Calculated properties

We ran DD-RSH-CAM on a substitutional Ta impurity at the Nb site (Ta_Nb) in zeta-niobium pentoxide and found that its nearest-neighbor Ta-O distance (charge state 0) is 1.81 Å and its off-centre displacement of the Ta atom at charge 0 is 0.03 Å.